We ran r²SCAN+rVV10 on the etch step (*O)3SiF + Cl2(g) → (*O)2SiClF + *OCl (Cl2 breaking the Si-O back bond) on α-quartz SiO2(10-10) with 7.6 vicinal silanols per nm² (1.31 nm² cell) (remark: the reference surface relaxed to a lower form) and found that its Si-Cl distance at the transition state (a bond that the reaction forms) is 2.17 Å, its O-Cl distance at the transition state (a bond that the reaction forms) is 2.11 Å, its scissile Cl–Cl bond length in the transition-state geometry is 2.71 Å, its scissile Si–O bond length in the transition structure is 1.88 Å and its lower bound for the imaginary wavenumber at the transition state is 414 cm-1.